DFT results

With ωB97X-D3(BJ), we obtain for gaseous Zr(OMe)4⁺ (doublet, cation of: tetramethoxozirconium) a shortest Zr-O distance (center to ligand) of 1.889 Å, a longest Zr-O distance (center to ligand) of 2.238 Å, a smallest O-Zr-O angle of 103 degrees and a largest O-Zr-O angle of 115 degrees.
With ωB97X-D3(BJ), we obtain for gaseous Zr(OMe)4(NH3) (name: amminetetramethoxozirconium) a shortest Zr-O distance (center to ligand) of 1.935 Å, a longest Zr-O distance (center to ligand) of 1.982 Å, a Zr-N distance of 2.437 Å, a smallest N-Zr-O angle of 80 degrees, a largest N-Zr-O angle of 179 degrees and a smallest O-Zr-O angle of 99 degrees.
With ωB97X-D3(BJ), we obtain for gaseous Zr(OtBu)4⁺ (doublet, cation of: tetrakis(tert-butoxo)zirconium) a shortest Zr-O distance (center to ligand) of 1.885 Å, a longest Zr-O distance (center to ligand) of 2.206 Å, a smallest O-Zr-O angle of 105 degrees and a largest O-Zr-O angle of 113 degrees.
With ωB97X-D3(BJ), we obtain for gaseous ZrO(OH)2⁻ (doublet, anion of: dihydroxooxozirconium) a shortest Zr-O distance (center to ligand) of 1.782 Å, a longest Zr-O distance (center to ligand) of 2.029 Å, a smallest O-Zr-O angle of 111 degrees and a largest O-Zr-O angle of 113 degrees.